Relaxed structures from a DFT study of Hf on La's site next to interstitial O in La2O3 (P-3m1)

They can include metastable forms and reference structures, such as a clean host or a free molecule. Learned potentials proposed many of the starting structures, and made any amorphous part.

A periodic cell (HfLa47O73, charge +2, net moment 1 μB), relaxed in HSE06:
121
Lattice="0 13.5758 0 11.757 -6.7879 0 0 -6.7879 -12.2783" pbc="T T T"
O 1.949 -1.022 -11.468
O 0.154 2.182 -11.53
O 3.851 2.266 -11.546
O 11.728 -11.291 -11.359
O 5.903 -7.898 -11.353
O 9.777 -7.907 -11.4
O 7.873 -4.522 -11.398
O 5.893 -1.125 -11.41
O 9.834 -1.144 -11.409
O 7.789 2.231 -11.445
O 3.936 -4.503 -11.347
O 1.984 5.695 -11.348
La 7.847 -9.076 -10.75
La 9.856 -5.633 -10.761
La 0.027 4.484 -10.764
La 1.948 -5.608 -10.699
La 5.911 -5.638 -10.717
La 7.858 -2.257 -10.739
La -0.001 -2.224 -10.741
La 3.904 -2.231 -10.745
La 5.846 1.127 -10.711
La 9.77 1.126 -10.745
La 1.992 1.14 -10.557
La 3.944 4.532 -10.649
O 9.904 -3.438 -9.291
O 1.943 -3.311 -9.254
O 0.02 0.067 -9.251
O 3.917 0.064 -9.264
O 5.809 3.299 -9.262
O 9.696 -10.168 -9.235
O 3.954 -6.81 -9.169
O 7.851 -6.764 -9.16
O 5.932 -3.368 -9.192
O 7.817 0.002 -9.249
O 11.727 -0.01 -9.198
O 1.981 3.335 -9.249
La 9.696 -7.888 -7.708
La 3.916 -4.523 -7.702
La 7.825 -4.52 -7.688
La 11.739 -4.537 -7.662
La 1.932 -1.162 -7.664
La 5.913 -1.171 -7.68
La 9.847 -1.107 -7.731
La 7.815 2.26 -7.69
La 11.719 2.267 -7.721
La 1.956 5.65 -7.711
La 5.839 5.696 -7.675
La 3.937 2.216 -7.644
O 11.68 -9.018 -7.08
O 3.92 -2.251 -7.062
O 9.768 1.142 -7.06
O 1.939 7.917 -7.1
O 5.881 -5.634 -7.02
O 9.77 -5.63 -6.997
O 7.894 -2.25 -7.04
O 1.952 1.104 -7.028
O 5.888 1.076 -6.99
O 0.011 4.51 -7.042
O 3.917 4.478 -7.042
O 7.765 4.525 -7.023
O 3.885 -4.541 -5.283
O 9.84 -1.102 -5.278
O 11.727 2.259 -5.319
O 1.968 5.623 -5.286
O 9.687 -7.877 -5.242
O 7.791 -4.474 -5.181
O 11.753 -4.54 -5.22
O 1.928 -1.159 -5.235
O 5.895 -1.207 -5.178
O 3.918 2.198 -5.214
O 7.821 2.275 -5.226
O 5.808 5.687 -5.212
La 11.637 -9.017 -4.675
La 5.851 -5.624 -4.577
La 9.765 -5.62 -4.568
La 3.905 -2.29 -4.592
La 7.946 -2.204 -4.614
La 1.929 1.085 -4.571
La 5.902 1.087 -4.561
La 9.796 1.157 -4.608
La 3.891 4.43 -4.62
La 0.011 4.515 -4.598
La 7.757 4.533 -4.584
La 1.93 7.869 -4.642
O 1.574 10.012 -3.428
O 3.928 6.661 -3.175
O 9.796 -3.359 -3.101
O 7.856 -0.006 -3.089
O 5.867 3.41 -3.062
O 9.866 3.376 -3.058
O 1.975 3.453 -3.058
O 0.004 6.786 -3.057
O 0.007 0.018 -3.042
O 3.904 -0.023 -2.978
O 7.744 6.831 -3.013
O 5.521 -3.609 -2.802
O 2.633 10.444 -2.576
La 7.791 -4.558 -1.555
La 9.791 -1.127 -1.563
La 1.959 5.609 -1.586
La 9.837 5.648 -1.557
O 2.531 7.96 -1.63
La 0.022 9.028 -1.619
La 11.733 -4.511 -1.534
La 5.87 -1.111 -1.514
La 1.984 -1.04 -1.465
La 3.94 2.275 -1.531
La 7.863 2.268 -1.549
La 5.9 5.65 -1.529
Hf 4.101 9.248 -1.336
O 9.776 -5.652 -0.911
O 7.815 -2.284 -0.942
O 11.748 -2.254 -0.886
O 5.898 1.139 -0.883
O 9.836 1.151 -0.921
O 3.922 4.533 -0.885
O 7.854 4.531 -0.909
O 5.686 7.987 -0.914
O 0.045 11.293 -0.916
O 1.955 1.207 -0.842
O 4.02 -2.344 -0.747

A periodic cell (HfLa47O73, charge +1), relaxed in HSE06:
121
Lattice="0 13.5758 0 11.757 -6.7879 0 0 -6.7879 -12.2783" pbc="T T T"
O 11.736 -11.278 -11.377
O 5.916 -7.9 -11.356
O 9.778 -7.917 -11.406
O 7.853 -4.524 -11.406
O 5.885 -1.131 -11.394
O 9.815 -1.128 -11.421
O 1.959 -1.032 -11.428
O 0.062 2.228 -11.436
O 7.789 2.221 -11.448
O 3.981 2.345 -11.419
O 3.934 -4.497 -11.348
O 1.974 5.702 -11.328
La 0.012 -2.214 -10.751
La 9.785 1.138 -10.753
La 7.851 -9.09 -10.743
La 1.952 -5.599 -10.696
La 5.897 -5.641 -10.717
La 9.816 -5.642 -10.737
La 7.854 -2.262 -10.742
La 3.9 -2.228 -10.731
La 5.877 1.105 -10.668
La 2.025 1.191 -10.717
La 0 4.515 -10.74
La 3.953 4.586 -10.6
O 9.832 -3.401 -9.275
O 1.938 -3.322 -9.254
O 3.917 0.069 -9.255
O 9.718 -10.194 -9.247
O 3.969 -6.78 -9.214
O 7.864 -6.763 -9.162
O 11.726 -6.749 -9.21
O 5.933 -3.384 -9.165
O 7.824 -0.01 -9.235
O 11.694 -0.003 -9.216
O 1.98 3.35 -9.242
O 5.91 3.348 -9.211
La 9.736 -7.872 -7.703
La 11.741 -4.554 -7.689
La 3.925 -4.531 -7.699
La 5.903 -1.173 -7.66
La 1.935 -1.144 -7.679
La 9.828 -1.114 -7.715
La 7.822 2.264 -7.683
La 11.72 2.266 -7.719
La 1.947 5.622 -7.724
La 5.889 5.667 -7.673
La 7.798 -4.517 -7.65
La 3.924 2.219 -7.643
O 11.698 -9.024 -7.067
O 3.916 -2.253 -7.063
O 11.749 -2.295 -7.065
O 3.927 4.495 -7.085
O 1.943 7.897 -7.121
O 5.865 -5.655 -7.006
O 9.756 -5.615 -6.988
O 7.881 -2.248 -6.998
O 1.947 1.106 -7.016
O 5.886 1.076 -6.998
O 9.775 1.136 -7.043
O 7.834 4.514 -7.018
O 3.88 -4.544 -5.287
O 11.734 2.254 -5.328
O 1.943 5.592 -5.341
O 5.882 5.641 -5.273
O 9.72 -7.861 -5.228
O 11.745 -4.55 -5.237
O 1.939 -1.169 -5.224
O 5.884 -1.206 -5.164
O 9.849 -1.103 -5.247
O 3.923 2.191 -5.222
O 7.822 2.258 -5.221
O 7.757 -4.485 -5.13
La 11.656 -9.027 -4.662
La 1.949 7.824 -4.671
La 9.755 -5.607 -4.562
La 3.905 -2.306 -4.575
La 7.941 -2.208 -4.588
La 1.936 1.098 -4.567
La 5.888 1.095 -4.562
La 9.808 1.165 -4.598
La 0.024 4.488 -4.597
La 3.913 4.499 -4.601
La 7.801 4.518 -4.579
La 5.78 -5.703 -4.528
O 1.564 9.933 -3.398
O 3.913 6.56 -3.231
O 9.821 -3.351 -3.109
O 7.852 -0.017 -3.076
O 1.956 3.41 -3.082
O 9.83 3.396 -3.095
O 0.023 0.015 -3.029
O 3.896 -0.048 -2.964
O 5.866 3.396 -3.045
O 0.106 6.828 -3.039
O 7.719 6.82 -2.988
O 5.494 -3.593 -2.734
O 2.635 10.387 -2.566
La 7.749 -4.569 -1.551
La 9.8 -1.133 -1.554
La 7.844 2.266 -1.551
La 2.015 5.732 -1.584
La 9.817 5.662 -1.558
La 11.75 -4.485 -1.541
La 5.859 -1.131 -1.512
La 1.977 -1.046 -1.458
La 3.928 2.285 -1.534
La 5.856 5.652 -1.55
La 0.031 9.032 -1.549
Hf 4.045 9.248 -1.224
O 2.316 8.113 -1.025
O 9.771 -5.634 -0.929
O 7.822 -2.295 -0.948
O 5.88 1.129 -0.886
O 9.824 1.139 -0.917
O 3.903 4.531 -0.865
O 7.843 4.528 -0.913
O 0.028 4.57 -0.903
O 5.637 7.973 -0.88
O 0.033 11.308 -0.901
O 1.958 1.197 -0.835
O 3.983 -2.341 -0.705

A periodic cell (HfLa47O73, charge -1), relaxed in HSE06:
121
Lattice="0 13.5758 0 11.757 -6.7879 0 0 -6.7879 -12.2783" pbc="T T T"
O 0 2.244 -11.752
O 5.95 -7.872 -11.382
O 9.805 -7.865 -11.392
O 0 -4.62 -11.359
O 3.922 -4.525 -11.365
O 7.891 -4.546 -11.406
O 9.843 -1.174 -11.394
O 1.951 -1.077 -11.392
O 5.807 -1.085 -11.382
O 3.865 2.242 -11.406
O 7.834 2.263 -11.365
O 1.914 5.614 -11.394
La 7.876 -9.033 -10.726
La 1.972 -5.708 -10.717
La 5.917 -5.626 -10.731
La 9.902 -5.597 -10.682
La 0 -2.308 -10.718
La 3.881 -2.245 -10.726
La 7.805 -2.246 -10.734
La 9.785 1.079 -10.717
La 1.855 1.191 -10.682
La 5.84 1.162 -10.731
La 0 4.389 -10.684
La 3.952 4.542 -10.734
O 0 2.257 -9.332
O 9.804 -10.19 -9.196
O 3.91 -6.791 -9.207
O 1.952 -3.402 -9.195
O 5.879 -3.39 -9.212
O 9.342 -3.134 -9.173
O 0 -0.536 -9.156
O 7.847 -0.003 -9.206
O 5.878 3.398 -9.212
O 2.415 3.654 -9.173
O 7.911 -6.751 -9.145
O 3.846 0.037 -9.145
O 0 6.704 -9.124
La 9.86 -7.932 -7.708
La 3.919 -4.528 -7.696
La 7.861 -4.468 -7.716
La 9.758 -1.189 -7.711
La 1.897 -1.144 -7.708
La 5.838 -1.112 -7.673
La 3.895 2.32 -7.716
La 7.837 2.26 -7.696
La 1.998 5.599 -7.711
La 5.919 5.676 -7.673
La 0 8.998 -7.66
Hf 0 2.258 -7.391
O 10.023 -5.53 -7.096
O 1.733 1.258 -7.096
O 0 4.259 -7.092
O 5.884 -5.639 -7.042
O 3.894 -2.273 -7.033
O 5.872 1.149 -7.042
O 9.785 1.111 -7.018
O 7.862 4.515 -7.033
O 1.972 7.899 -7.018
O 0 -2.357 -6.924
O 7.764 -2.222 -6.943
O 3.993 4.566 -6.943
O 9.811 -7.871 -5.264
O 7.884 -4.54 -5.286
O 9.828 -1.173 -5.263
O 1.946 -1.084 -5.264
O 3.872 2.248 -5.287
O 1.928 5.615 -5.263
O 3.924 -4.531 -5.246
O 5.828 -1.109 -5.235
O 0 2.26 -5.184
O 7.833 2.256 -5.246
O 5.929 5.679 -5.235
O 0 8.992 -5.172
La 5.908 -5.641 -4.6
La 0 -2.272 -4.578
La 3.888 -2.263 -4.595
La 7.806 -2.26 -4.577
La 5.848 1.147 -4.6
La 9.766 1.088 -4.604
La 3.951 4.528 -4.577
La 7.869 4.525 -4.595
La 1.99 7.876 -4.604
La 9.795 -5.647 -4.531
La 1.962 1.141 -4.531
La 0 4.517 -4.524
O 5.932 -3.392 -3.108
O 9.793 -3.44 -3.06
O 0 0.04 -3.052
O 7.81 -0.036 -3.108
O 3.901 0.056 -3.08
O 1.963 3.348 -3.06
O 5.825 3.395 -3.108
O 9.754 3.439 -3.116
O 0 6.675 -3.079
O 3.947 6.752 -3.109
O 7.855 6.844 -3.08
O 2.003 10.227 -3.116
La 0 9.039 -1.699
La 5.906 -1.114 -1.552
La 7.853 2.267 -1.554
La 5.851 5.674 -1.552
La 3.904 9.055 -1.554
La 7.842 -4.526 -1.538
La 1.95 -1.149 -1.534
La 9.811 -1.129 -1.533
La 0 2.223 -1.517
La 3.915 2.262 -1.538
La 9.807 5.639 -1.534
La 1.946 5.659 -1.533
O 9.775 1.121 -1
O 1.982 7.909 -1
O 0 11.316 -0.977
O 9.782 -5.674 -0.867
O 7.847 -2.266 -0.883
O 3.953 -2.249 -0.93
O 1.975 1.114 -0.867
O 5.887 1.148 -0.896
O 0 4.483 -0.9
O 3.909 4.523 -0.883
O 7.804 4.539 -0.93
O 5.87 7.936 -0.896

A periodic cell (HfLa47O73, charge +2, net moment 1 μB), relaxed in DD-r2SCAN (22.5% exact exchange):
121
Lattice="0 13.59 0 11.7693 -6.795 0 0 -6.795 -12.2225" pbc="T T T"
O 9.786 -7.925 -11.352
O 7.884 -4.538 -11.351
O 1.949 -1.058 -11.395
O 5.909 -1.138 -11.354
O 9.844 -1.149 -11.366
O 0.123 2.201 -11.44
O 7.798 2.224 -11.403
O 3.945 2.313 -11.421
O 11.741 -11.306 -11.305
O 5.915 -7.908 -11.309
O 3.943 -4.51 -11.298
O 1.99 5.697 -11.279
La 7.851 -9.093 -10.696
La 11.764 -9.026 -10.678
La 9.861 -5.652 -10.703
La 5.921 -5.649 -10.668
La 7.878 -2.274 -10.685
La 3.916 -2.241 -10.688
La 9.784 1.118 -10.697
La 0.023 4.499 -10.702
La 1.95 -5.615 -10.645
La 2.028 1.148 -10.632
La 5.883 1.108 -10.641
La 3.964 4.562 -10.568
O 9.714 -10.184 -9.19
O 5.939 -3.381 -9.153
O 9.879 -3.429 -9.239
O 1.948 -3.335 -9.211
O 0.015 0.049 -9.205
O 7.834 -0.004 -9.214
O 11.727 -0.02 -9.174
O 3.918 0.055 -9.232
O 1.992 3.327 -9.201
O 5.88 3.332 -9.195
O 3.975 -6.811 -9.133
O 7.861 -6.781 -9.127
La 9.719 -7.894 -7.676
La 3.927 -4.534 -7.685
La 7.846 -4.52 -7.657
La 1.937 -1.159 -7.655
La 9.857 -1.113 -7.695
La 0.003 2.238 -7.654
La 7.82 2.272 -7.653
La 11.722 2.272 -7.709
La 1.964 5.634 -7.693
La 5.919 -1.181 -7.644
La 3.932 2.202 -7.636
La 5.86 5.697 -7.632
O 11.698 -9.031 -7.059
O 1.933 7.911 -7.097
O 5.9 -5.638 -6.987
O 9.789 -5.635 -6.974
O 3.926 -2.261 -7.043
O 7.904 -2.25 -6.999
O 1.96 1.094 -6.988
O 5.894 1.069 -6.972
O 9.776 1.141 -7.029
O 0.017 4.507 -7.023
O 3.932 4.468 -7.028
O 7.784 4.537 -6.97
O 3.883 -4.562 -5.271
O 11.738 2.261 -5.31
O 1.988 5.616 -5.272
O 9.709 -7.881 -5.213
O 1.934 -1.177 -5.208
O 9.864 -1.103 -5.236
O 0.006 2.245 -5.202
O 3.925 2.186 -5.199
O 7.824 2.273 -5.195
O 5.797 5.7 -5.153
O 7.809 -4.476 -5.143
O 5.901 -1.219 -5.145
La 1.911 7.872 -4.675
La 11.654 -9.03 -4.649
La 5.866 -5.614 -4.551
La 3.907 -2.309 -4.566
La 7.961 -2.203 -4.578
La 9.805 1.166 -4.581
La 3.898 4.4 -4.602
La 0.025 4.506 -4.576
La 9.79 -5.626 -4.543
La 1.933 1.071 -4.544
La 5.906 1.079 -4.538
La 7.778 4.539 -4.545
O 1.586 9.985 -3.412
O 3.934 6.688 -3.162
O 9.826 -3.367 -3.085
O 7.87 -0.008 -3.076
O 1.979 3.439 -3.056
O 9.852 3.392 -3.075
O 0.009 0.01 -3.038
O 3.905 -0.044 -2.969
O 5.862 3.399 -3.049
O 0.067 6.802 -3.041
O 7.761 6.828 -2.996
O 5.511 -3.614 -2.775
O 2.645 10.409 -2.553
La 7.79 -4.572 -1.559
La 9.802 -1.138 -1.561
La 7.875 2.255 -1.555
La 1.949 5.637 -1.565
La 9.849 5.649 -1.564
La 0.052 9.028 -1.589
La 11.748 -4.518 -1.535
La 1.993 -1.055 -1.461
La 5.87 -1.127 -1.521
La 3.942 2.277 -1.53
La 5.919 5.639 -1.525
O 2.446 8.019 -1.29
Hf 4.082 9.257 -1.266
O 7.824 -2.295 -0.958
O 9.786 -5.66 -0.921
O 5.902 1.131 -0.895
O 9.857 1.14 -0.929
O 0 4.541 -0.888
O 3.923 4.546 -0.895
O 7.868 4.522 -0.915
O 5.66 7.974 -0.919
O 0.053 11.303 -0.918
O 1.957 1.195 -0.844
O 4.01 -2.35 -0.726

A periodic cell (HfLa47O73, charge +1), relaxed in DD-r2SCAN (22.5% exact exchange):
121
Lattice="0 13.59 0 11.7693 -6.795 0 0 -6.795 -12.2225" pbc="T T T"
O 9.792 -7.93 -11.351
O 7.864 -4.534 -11.354
O 9.828 -1.137 -11.364
O 1.966 -1.041 -11.369
O 0.064 2.225 -11.378
O 7.802 2.221 -11.393
O 3.988 2.337 -11.366
O 11.751 -11.297 -11.32
O 5.922 -7.913 -11.302
O 3.939 -4.508 -11.294
O 5.895 -1.131 -11.34
O 1.981 5.697 -11.272
La 7.86 -9.101 -10.689
La 5.906 -5.65 -10.665
La 9.827 -5.654 -10.684
La 7.863 -2.271 -10.689
La 0.015 -2.223 -10.693
La 3.912 -2.237 -10.672
La 9.799 1.132 -10.698
La 2.027 1.183 -10.664
La 0.004 4.516 -10.684
La 1.957 -5.614 -10.64
La 5.889 1.105 -10.616
La 3.962 4.581 -10.545
O 9.738 -10.206 -9.201
O 3.972 -6.788 -9.172
O 11.748 -6.763 -9.17
O 9.836 -3.411 -9.223
O 1.945 -3.336 -9.206
O 7.838 -0.012 -9.189
O 11.716 -0.012 -9.179
O 3.926 0.059 -9.204
O 1.983 3.347 -9.195
O 5.917 3.348 -9.172
O 7.873 -6.777 -9.13
O 5.938 -3.386 -9.137
La 9.752 -7.889 -7.674
La 11.757 -4.562 -7.655
La 3.93 -4.54 -7.675
La 1.943 -1.147 -7.651
La 9.836 -1.122 -7.681
La 11.739 2.265 -7.688
La 1.951 5.624 -7.696
La 7.815 -4.524 -7.619
La 5.91 -1.174 -7.63
La 3.931 2.218 -7.613
La 7.837 2.261 -7.648
La 5.899 5.672 -7.645
O 3.935 4.497 -7.06
O 1.948 7.899 -7.093
O 11.715 -9.037 -7.041
O 5.877 -5.662 -6.982
O 9.77 -5.628 -6.959
O 3.924 -2.26 -7.037
O 7.888 -2.255 -6.967
O 11.762 -2.3 -7.033
O 1.952 1.106 -6.985
O 5.897 1.077 -6.967
O 9.791 1.131 -7.012
O 7.844 4.515 -6.991
O 3.886 -4.553 -5.268
O 11.753 2.252 -5.297
O 1.949 5.593 -5.311
O 9.733 -7.876 -5.203
O 11.76 -4.557 -5.203
O 1.944 -1.172 -5.197
O 9.857 -1.113 -5.213
O 3.929 2.192 -5.192
O 7.837 2.257 -5.189
O 5.891 5.647 -5.245
O 7.769 -4.494 -5.101
O 5.892 -1.209 -5.135
La 11.672 -9.037 -4.635
La 3.911 -2.314 -4.551
La 7.944 -2.217 -4.555
La 9.826 1.16 -4.568
La 0.027 4.492 -4.568
La 3.922 4.499 -4.578
La 7.811 4.522 -4.551
La 1.96 7.829 -4.643
La 5.788 -5.706 -4.503
La 9.768 -5.622 -4.532
La 1.942 1.095 -4.539
La 5.897 1.094 -4.532
O 1.578 9.949 -3.389
O 3.919 6.578 -3.211
O 9.827 -3.367 -3.08
O 7.861 -0.019 -3.057
O 1.967 3.412 -3.06
O 9.847 3.396 -3.074
O 3.901 -0.055 -2.955
O 0.021 0.004 -3.02
O 5.871 3.399 -3.035
O 0.101 6.827 -3.028
O 7.744 6.816 -2.98
O 5.503 -3.597 -2.735
O 2.647 10.383 -2.545
La 7.769 -4.575 -1.553
La 9.814 -1.139 -1.553
La 7.856 2.262 -1.552
La 2.022 5.73 -1.578
La 9.829 5.66 -1.558
La 11.764 -4.495 -1.538
La 1.984 -1.057 -1.458
La 5.866 -1.139 -1.513
La 3.931 2.284 -1.533
La 5.864 5.657 -1.548
La 0.036 9.038 -1.546
Hf 4.053 9.247 -1.22
O 2.326 8.117 -1.023
O 9.786 -5.647 -0.927
O 7.831 -2.3 -0.949
O 5.887 1.126 -0.89
O 9.839 1.136 -0.917
O 3.913 4.532 -0.863
O 7.851 4.528 -0.915
O 0.032 4.569 -0.902
O 5.645 7.982 -0.886
O 0.04 11.313 -0.9
O 1.962 1.187 -0.838
O 3.995 -2.359 -0.703

A periodic cell (HfLa47O73, charge -1), relaxed in DD-r2SCAN (22.5% exact exchange):
121
Lattice="0 13.59 0 11.7693 -6.795 0 0 -6.795 -12.2225" pbc="T T T"
O 0 2.25 -11.699
O 5.956 -7.88 -11.324
O 9.814 -7.874 -11.337
O 0 -4.623 -11.306
O 7.898 -4.551 -11.348
O 3.926 -4.529 -11.302
O 9.853 -1.172 -11.338
O 1.955 -1.079 -11.336
O 5.813 -1.085 -11.324
O 3.871 2.244 -11.348
O 7.843 2.266 -11.302
O 1.916 5.623 -11.338
La 7.884 -9.039 -10.669
La 1.971 -5.715 -10.661
La 5.925 -5.632 -10.673
La 0 -2.307 -10.67
La 3.885 -2.244 -10.669
La 7.814 -2.248 -10.684
La 9.798 1.08 -10.661
La 5.844 1.163 -10.673
La 3.955 4.547 -10.684
La 9.918 -5.599 -10.62
La 1.851 1.196 -10.62
La 0 4.389 -10.621
O 0 2.26 -9.282
O 9.821 -10.196 -9.151
O 3.915 -6.804 -9.16
O 1.948 -3.401 -9.151
O 5.891 -3.389 -9.166
O 7.854 -0.009 -9.16
O 5.878 3.406 -9.166
O 7.92 -6.757 -9.102
O 9.372 -3.147 -9.141
O 0 -0.514 -9.125
O 3.849 0.038 -9.103
O 2.397 3.648 -9.141
O 0 6.712 -9.085
La 9.868 -7.936 -7.675
La 3.923 -4.531 -7.666
La 7.871 -4.475 -7.683
La 9.772 -1.188 -7.677
La 1.901 -1.141 -7.675
La 3.898 2.32 -7.683
La 7.846 2.264 -7.666
La 1.997 5.606 -7.677
La 5.851 -1.115 -7.645
La 5.918 5.68 -7.645
La 0 9.017 -7.631
Hf 0 2.262 -7.349
O 10.038 -5.532 -7.062
O 1.731 1.263 -7.062
O 0 4.26 -7.059
O 5.891 -5.644 -7.016
O 3.9 -2.273 -7.006
O 9.796 1.114 -6.992
O 5.878 1.151 -7.016
O 7.869 4.522 -7.006
O 1.973 7.909 -6.992
O 0 -2.35 -6.895
O 7.779 -2.228 -6.915
O 3.99 4.567 -6.915
O 7.892 -4.547 -5.256
O 3.877 2.248 -5.256
O 9.818 -7.878 -5.234
O 3.928 -4.535 -5.22
O 9.84 -1.171 -5.234
O 1.951 -1.083 -5.234
O 5.841 -1.111 -5.207
O 0 2.263 -5.151
O 7.841 2.26 -5.22
O 1.929 5.624 -5.234
O 5.928 5.684 -5.207
O 0 9.009 -5.146
La 5.912 -5.648 -4.574
La 3.897 -2.264 -4.567
La 5.858 1.147 -4.574
La 9.779 1.095 -4.576
La 7.872 4.531 -4.567
La 1.99 7.89 -4.576
La 9.804 -5.654 -4.503
La 0 -2.27 -4.548
La 7.819 -2.263 -4.549
La 1.965 1.141 -4.503
La 0 4.525 -4.495
La 3.95 4.532 -4.549
O 5.932 -3.396 -3.091
O 3.912 0.049 -3.064
O 7.82 -0.031 -3.09
O 5.837 3.399 -3.091
O 9.763 3.44 -3.103
O 0 6.695 -3.069
O 3.948 6.764 -3.09
O 7.857 6.844 -3.064
O 2.006 10.235 -3.103
O 9.799 -3.436 -3.047
O 0 0.036 -3.04
O 1.97 3.359 -3.047
La 0 9.048 -1.699
La 5.908 -1.113 -1.551
La 7.861 2.268 -1.551
La 5.861 5.682 -1.551
La 3.908 9.063 -1.551
La 7.848 -4.529 -1.531
La 1.951 -1.15 -1.531
La 9.817 -1.126 -1.53
La 0 2.228 -1.516
La 3.921 2.266 -1.531
La 9.818 5.645 -1.531
La 1.952 5.669 -1.53
O 9.786 1.123 -0.996
O 1.983 7.918 -0.996
O 0 11.329 -0.978
O 9.792 -5.676 -0.87
O 3.956 -2.251 -0.929
O 7.853 -2.267 -0.881
O 1.977 1.119 -0.87
O 5.891 1.15 -0.892
O 0 4.491 -0.906
O 3.916 4.528 -0.881
O 7.813 4.544 -0.929
O 5.878 7.945 -0.892

A periodic cell (HfLa47O73, charge +2, net moment 1 μB), relaxed in r2SCAN:
121
Lattice="0 13.632 0 11.8057 -6.816 0 0 -6.816 -12.2535" pbc="T T T"
O 0.157 2.187 -11.497
O 3.883 2.274 -11.512
O 9.819 -7.943 -11.374
O 7.907 -4.547 -11.373
O 9.874 -1.153 -11.381
O 5.918 -1.132 -11.384
O 1.959 -1.034 -11.436
O 7.825 2.235 -11.419
O 11.78 -11.343 -11.329
O 5.929 -7.936 -11.329
O 3.955 -4.528 -11.32
O 1.995 5.71 -11.321
La 7.88 -9.118 -10.721
La 5.936 -5.668 -10.69
La 9.896 -5.662 -10.732
La 1.96 -5.639 -10.666
La 7.891 -2.273 -10.711
La -0.001 -2.24 -10.707
La 3.926 -2.248 -10.711
La 5.881 1.124 -10.68
La 9.816 1.126 -10.714
La 0.027 4.501 -10.732
La 3.964 4.551 -10.617
La 2.01 1.14 -10.547
O 9.934 -3.453 -9.268
O 9.748 -10.216 -9.218
O 3.973 -6.839 -9.16
O 5.953 -3.384 -9.177
O 1.956 -3.336 -9.231
O 7.849 0 -9.227
O 11.779 -0.022 -9.186
O 0.018 0.058 -9.225
O 3.94 0.056 -9.239
O 1.994 3.346 -9.225
O 5.85 3.319 -9.237
O 7.886 -6.799 -9.148
La 9.746 -7.923 -7.702
La 11.792 -4.563 -7.653
La 3.936 -4.547 -7.697
La 7.86 -4.541 -7.676
La 1.945 -1.167 -7.657
La 5.936 -1.176 -7.667
La 9.885 -1.12 -7.719
La 7.853 2.266 -7.678
La 11.775 2.272 -7.71
La 1.965 5.663 -7.705
La 5.875 5.712 -7.667
La 3.955 2.225 -7.632
O 11.734 -9.061 -7.071
O 3.938 -2.265 -7.052
O 1.952 7.939 -7.093
O 5.908 -5.663 -7.01
O 9.811 -5.656 -6.986
O 7.925 -2.263 -7.023
O 1.966 1.108 -7.014
O 5.915 1.081 -6.976
O 9.815 1.141 -7.048
O 0.009 4.522 -7.032
O 3.94 4.497 -7.033
O 7.808 4.538 -7.012
O 3.904 -4.566 -5.274
O 9.88 -1.114 -5.256
O 11.785 2.264 -5.3
O 1.975 5.634 -5.276
O 9.735 -7.91 -5.231
O 11.804 -4.566 -5.204
O 7.821 -4.498 -5.159
O 1.939 -1.164 -5.222
O 5.918 -1.213 -5.159
O 3.938 2.21 -5.194
O 7.859 2.277 -5.209
O 5.845 5.704 -5.199
La 11.688 -9.053 -4.659
La 5.868 -5.656 -4.554
La 3.919 -2.306 -4.576
La 7.973 -2.219 -4.589
La 1.942 1.089 -4.551
La 9.844 1.157 -4.589
La 0.012 4.526 -4.58
La 3.915 4.456 -4.598
La 7.803 4.546 -4.563
La 1.952 7.886 -4.626
La 9.805 -5.648 -4.55
La 5.929 1.091 -4.541
O 1.592 10.048 -3.435
O 3.941 6.678 -3.171
O 9.841 -3.383 -3.087
O 7.892 -0.008 -3.077
O 5.895 3.418 -3.054
O 9.901 3.395 -3.061
O 0.012 0.008 -3.034
O 3.916 -0.032 -2.973
O 1.981 3.453 -3.047
O 0.022 6.808 -3.048
O 7.791 6.846 -3.006
O 5.546 -3.619 -2.798
O 2.656 10.474 -2.543
La 7.83 -4.581 -1.561
La 9.836 -1.135 -1.565
La 7.896 2.272 -1.556
La 1.97 5.626 -1.587
La 9.873 5.667 -1.561
O 2.532 8.004 -1.579
La 0.035 9.061 -1.616
La 11.785 -4.533 -1.537
La 5.896 -1.124 -1.524
La 1.987 -1.048 -1.471
La 3.956 2.278 -1.535
La 5.92 5.67 -1.539
Hf 4.127 9.282 -1.324
O 9.819 -5.68 -0.912
O 7.851 -2.299 -0.948
O 11.8 -2.269 -0.885
O 5.923 1.137 -0.89
O 9.885 1.155 -0.926
O 3.939 4.545 -0.885
O 7.885 4.544 -0.911
O 5.71 8.016 -0.922
O 0.045 11.332 -0.917
O 1.965 1.204 -0.841
O 4.043 -2.365 -0.745
